Simulation summary

Formula  System  Theory  Remark  SAM formation energy per molecule vs the unfunctionalized surface and gas-phase precursor (negative if exothermic) [eV]
bare Al(111) substrate  ordered monolayer of the amine C6H7N (R-NH2 → RNH2*, R = phenyl), Γ = 3.63 molecules nm⁻², 1/cell  BEEF-vdW on rev-vdW-DF2 geometries  not checked against measurements; a thicker slab binds a little more weakly  -0.49